DFT results

Q: What does SG4 give for Al4YAg (Immm) (on the lattice of MgYAl4)?
A: The density of states within about 0.2 eV of the Fermi level is 0.435 states/eV per atom.

Task: estimate the PBEsol result for Cu2Te2Se (R-3m).
Answer: density of states within about 0.2 eV of the Fermi level 0.501 states/eV per atom